DFT results

- tetragonal ordered Zr0.5Ti0.5NiGe2 [No. 99], 5 GPa: HISS density of electronic states g(E) within roughly 0.2 eV on either side of the Fermi level 0.342 states/eV per atom
- In5Ga2Sb3As4 [R3m], -3.6% uniaxial strain along [0001]: DFT (r2SCAN) ΔE vs. the undeformed cell 11.20 meV/atom, σ (uniaxial, tension positive) -3.295 GPa
- monoclinic As2Te5 [No. 12]: r2SCAN+SOC density of electronic states g(E) within roughly 0.2 eV on either side of the Fermi level 0.085 states/eV per atom
- tetragonal ordered Cd0.8Hg0.2S [No. 119]: PET-OMat-S (machine-learned potential) volume 26.3 A^3/atom
- monoclinic SrCaMgTeO6 [No. 8]: HSEsol+SOC volume 11.8 A^3/atom
- RbKO [F-43m]: DFT (LDA) isotropic shear modulus μ (Hill approximation) 12.04 GPa, aggregate Young's modulus Y (VRH) 32.46 GPa, stiffness matrix element C11 72.43 GPa, stiffness matrix element C12 17.19 GPa, stiffness matrix element C44 6.37 GPa
- HgGeF6 [R-3]: DFT-PBEsol stiffness matrix element C33 49.78 GPa, stiffness matrix element C44 20.01 GPa, VRH Poisson's ratio 0.268, longitudinal wave speed cL in a polycrystal 2.547 km/s, transverse elastic wave velocity in the polycrystal 1.435 km/s, elastic Debye temperature θD 198.1 K
- orthorhombic WMoPtNi [No. 47]: DFT (r2SCAN) E_form -0.09 eV/atom
- orthorhombic Pd3In [No. 25], using the Pd3Ag cell parameters: DFT-PBEsol calculated band gap 0.00 eV
- cubic Ta2WIr [No. 225]: hybrid DFT (HSE06) isotropic shear modulus μ (Hill approximation) 133.6 GPa, aggregate Young's modulus Y (VRH) 346.3 GPa, stiffness matrix element C11 458.6 GPa, stiffness matrix element C12 195.0 GPa, stiffness matrix element C44 134.8 GPa, VRH Poisson's ratio 0.296
- monoclinic Mg3VO4 [No. 13], -2.4% biaxial strain parallel to (100): hybrid DFT (HSE06) calculated band gap 3.60 eV
- BeZnCd2SeTe3 [Amm2]: PBEsol+U bulk modulus K 50 GPa
- rhombohedral Ca2OS [No. 166]: DD-RSH-CAM calculated direct gap Eg,dir 4.763 eV
- cubic BaSrZn [No. 216]: HISS volume 45.2 A^3/atom
- tetragonal NbZn2Si [No. 123]: DFT-PBEsol bulk modulus K 146 GPa
- tetragonal HfSiSe4 [No. 141]: r2SCAN+D3(BJ) E_form -0.85 eV/atom
- trigonal InGa2Al3Sb6 [No. 156]: PET-OMat-S (machine-learned potential) (remark: without LO-TO splitting) highest optical phonon frequency at Γ 307 cm-1
- rhombohedral MoAu3 [No. 166]: EAM (force field) stiffness matrix element C44 23.56 GPa, VRH Poisson's ratio 0.409, longitudinal wave speed cL in a polycrystal 3.371 km/s, transverse elastic wave velocity in the polycrystal 1.321 km/s, elastic Debye temperature θD 173.2 K
- tetragonal RuPdZn2 [No. 123]: WC (remark: doubtful: it includes the strain energy of another functional's geometry) E_form -0.20 eV/atom
- Hf3BC3 [P4/mmm]: HISS calculated band gap 0.00 eV
- trigonal Ga2Al2N3P [No. 156]: HSE12s frequency of the lowest Γ-point optical mode (negative values denote imaginary frequencies) 79.98 cm-1
- orthorhombic Ba4LiAg3P4 [No. 44]: hybrid DFT (HSE06) E_form -0.90 eV/atom
- tetragonal LiBa2NTe [No. 123]: PET-OMAD-S (machine-learned potential) (remark: without LO-TO splitting) highest optical phonon frequency at Γ 340 cm-1
- tetragonal LaCuAl5 [No. 123]: DFT-PBEsol density of electronic states g(E) within roughly 0.2 eV on either side of the Fermi level 0.380 states/eV per atom, isotropic shear modulus μ (Hill approximation) 45.19 GPa, aggregate Young's modulus Y (VRH) 113.5 GPa, stiffness matrix element C11 154.2 GPa, stiffness matrix element C12 32.96 GPa, stiffness matrix element C13 39.94 GPa